Q: What does r2SCAN+rVV10 give for the reaction Si2H6(g) → SiH3* + SiH3* (dissociative adsorption; SiH3 goes to the Si atom and SiH3 to the Ge atom) at the two atoms of one dimer (bare Si and bare Ge) on otherwise hydrogen-covered silicon (001)-(2×1) surface (2.36 nm² simulation cell)?
A: The d(Si-Si) of the new bond, product is 2.35 Å and the Si–Ge distance for the bond formed in the reaction, in the product is 2.37 Å.

Task: estimate the r2SCAN+rVV10 result for the reaction Si2H6(g) → Si2H5* + H* (dissociative adsorption) at the two atoms of one dimer (bare Si and bare Si) on otherwise Br-covered Si(001)-2×1 (2.36 nm² cell).
Answer: d(Si-Si) of the new bond, product 2.36 Å and H–Si distance for the bond formed in the reaction, in the product 1.49 Å

Task: estimate the r2SCAN+rVV10 result for the reaction Si2H6(g) → SiH3* + SiH3* (dissociative adsorption) at the two atoms of one dimer (bare Si and bare Si) on Si(001) 2×1 surface, H-terminated away from the reaction site, with one Ga atom immediately beneath the site (2.36 nm² simulation cell).
Answer: newly formed Si–Si bond length in the product (shorter of two) 2.34 Å and Si–Si interatomic distance in the product geometry, longer of the two new bonds 2.34 Å

Q: What does r2SCAN+rVV10 give for the reaction SiH4(g) → SiH3* + H* (dissociative adsorption) at the two atoms of one dimer (bare Si and bare Si) on clean Si(001)-2×1, with one Sb atom just under the site (2.36 nm² cell)?
A: The d(Si-Si) of the new bond, product is 2.34 Å and the H–Si distance for the bond formed in the reaction, in the product is 1.49 Å.

Task: estimate the r2SCAN+rVV10 result for the reaction SiH2Cl2(g) → SiH2Cl* + Cl* (dissociative adsorption) at two neighbouring top atoms (bare Si and bare Si) on 4H-SiC(0001) with all other sites capped by H (0.98 nm² simulation cell).
Answer: d(Si-Si) of the new bond, product 2.42 Å and Cl–Si distance for the bond formed in the reaction, in the product 2.07 Å

Q: What does r2SCAN+rVV10 give for the reaction SiH4(g) → SiH3* + H* (dissociative adsorption) at the two atoms of one dimer (bare Si and bare Si) on clean Si0.25Ge0.75(001)-2×1, strained to the lattice of Si (−3.0%) (2.36 nm² cell) (remark: one random arrangement of the alloy)?
A: The d(Si-Si) of the new bond, product is 2.33 Å and the H–Si distance for the bond formed in the reaction, in the product is 1.49 Å.

Q: What does r2SCAN+rVV10 give for the reaction SiH4(g) → SiH3* + H* (dissociative adsorption) at the two atoms of one dimer (bare Si and bare Si) on clean 2×1-reconstructed Si(001) surface with one As impurity just beneath the reaction site (2.36 nm² simulation cell)?
A: The d(Si-Si) of the new bond, product is 2.34 Å and the H–Si distance for the bond formed in the reaction, in the product is 1.49 Å.

Task: estimate the r2SCAN+rVV10 result for the reaction SiHCl3(g) → SiHCl2* + Cl* (dissociative adsorption) at the two atoms of one dimer (bare Si and bare Si) on Si(001) 2×1 surface, H-terminated away from the reaction site, with one P atom immediately beneath the site (2.36 nm² simulation cell).
Answer: d(Si-Si) of the new bond, product 2.34 Å and Cl–Si distance for the bond formed in the reaction, in the product 2.08 Å

Q: What does r2SCAN+rVV10 give for the reaction SiHCl3(g) → SiHCl2* + Cl* (dissociative adsorption) at the two atoms of one dimer (bare Si and bare Si) on H-passivated Si(001)-2×1, except at the reaction site, with a single Sn atom in the closest non-bonded top-layer site of the same type (2.36 nm² simulation cell)?
A: The d(Si-Si) of the new bond, product is 2.33 Å and the Cl–Si distance for the bond formed in the reaction, in the product is 2.08 Å.